Calculated properties

[r2SCAN+rVV10//rev-vdW-DF2] the reaction Al(CH3CH(CH2)CH3)2(iPr-amd)* → Al(CH3CH(CH2)CH3)2* + iPr-amd* on Al-terminated Ni2Al3(10-11), iPr-amd: N,N'-diisopropylacetamidinate (remark: this method puts whole depositions too far uphill): reaction energy at infinite separation of the adsorbed species = -0.79 eV
[r2SCAN] scandium trialuminide in #221, L1_2, 2 GPa constant triaxial tension, shear in the [11-2] direction on the (111) plane, other stress components relaxed, stress and strain referenced to the state under hydrostatic tension: volume strain ε_V under 17.5% applied shear strain = 2.1 %, volume strain ε_V under 21% applied shear strain = 2.7 %, volume strain ε_V under 22.8% applied shear strain = 3.0 %, volume strain ε_V under 24.5% applied shear strain = 3.3 %